DFT results

* SrZrP2O8 in P-3: SevenNet-l3i5 (machine-learned potential) volume 14.7 Å³ per atom
* Ru3Cu2Ag in P3m1: GGA-PBEsol bulk modulus 220 GPa
* RbNaMgO2 in C2/c: AM05 lowest optical phonon at the zone centre (negative if imaginary) 39.33 cm⁻¹
* CdLaCuGa2 in I-4m2: GGA-PBEsol resistivity times mean free path, ρλ (in the basal plane) 15.91 10⁻¹⁶ Ω m², resistivity times mean free path, ρλ (along c) 11.09 10⁻¹⁶ Ω m², Poisson's ratio (Hill average) 0.277, longitudinal speed of sound in a polycrystal 4.331 km/s, transverse speed of sound in a polycrystal 2.405 km/s, elastic Debye temperature 294.7 K